Calculated properties

Within transition-state theory on RPBE//r²SCAN+rVV10, the reaction PH3(g) → PH2* + H* (dissociative adsorption; PH2 goes to the Si rest atom and H to the Si adatom) at an adatom and the nearest rest atom (bare Si and bare Si) on clean Si(111)-2×2 with adatoms (1.54 nm² cell) (remark: r2SCAN+rVV10 missed its lab check on barriers; the path was followed in a higher electronic state) is found to have a log10 r (r in s⁻¹ per free site), from the gas phase at 1 Torr and 400 °C of 0.2, a log10 r (r in s⁻¹ per free site), from the gas phase at 1 Torr and 600 °C of 0.6, a log10 r (r in s⁻¹ per free site), from the gas phase at 1 Torr and 800 °C of 0.9 and a log10 r (r in s⁻¹ per free site), from the gas phase at 1 Torr and 1000 °C of 1.1.

Within transition-state theory on RPBE//r²SCAN+rVV10, the etch step (*O)3SiCl + HF(g) → (*O)2SiClF + *OH (HF breaking the Si-O back bond) on a-SiO2 (4.1 OH/nm²) (at the Si atom initially coordinated to three O at 1.61, 1.63 and 1.64 Å and one Cl at 2.01 Å, breaking the 1.64 Å bond, 1.45 nm² supercell) (remark: r2SCAN+rVV10 missed its lab check on barriers; one patch of a glass that a learned potential made; one site of one small amorphous model; the surface is metastable, as it has a lower form) is found to have a log₁₀ of the barrier-crossing rate (s⁻¹ per free site) from the gas phase at 25 °C and 1 Torr of -15.9, a log₁₀ of the barrier-crossing rate (s⁻¹ per free site) from the gas phase at 250 °C and 1 Torr of -8.1, a log₁₀ of the barrier-crossing rate (s⁻¹ per free site) from the gas phase at 600 °C and 1 Torr of -3.9, a log10 of the rate constant in s⁻¹ for reaction from the adsorbed state at 25 °C of -11.2, a log10 of the rate constant in s⁻¹ for reaction from the adsorbed state at 250 °C of -1.2 and a log10 of the rate constant in s⁻¹ for reaction from the adsorbed state at 600 °C of 4.1.

Within transition-state theory on r²SCAN+rVV10, the reaction Si2H6(g) → Si2H5* + H* (dissociative adsorption) at the two atoms of one dimer (bare Ge and bare Ge) on Si0.5Ge0.5 (001) 2x1, clean, fully strained to Si, in-plane strain −2.0% (in-plane supercell area 2.36 nm²) (remark: this method missed its lab check on barriers; one random arrangement of the alloy) is found to have a log10 r (r in s⁻¹ per free site), from the gas phase at 1 Torr and 400 °C of 1.9, a log10 r (r in s⁻¹ per free site), from the gas phase at 1 Torr and 600 °C of 1.8, a log10 r (r in s⁻¹ per free site), from the gas phase at 1 Torr and 800 °C of 1.7, a log10 r (r in s⁻¹ per free site), from the gas phase at 1 Torr and 1000 °C of 1.7, a log10 of the rate constant in s⁻¹ from the adsorbed state at 400 °C of 8.2 and a log10 of the rate constant in s⁻¹ from the adsorbed state at 600 °C of 9.0.